First-principles data

According to DFT-PBEsol, a neutral Te_{Cu} center in BiCu₂LaO₂Te₂ (P4mm) (calculated in a cell of 32 atoms) has a DOS within ~0.4 eV of E_F of 0.064 states/eV per atom.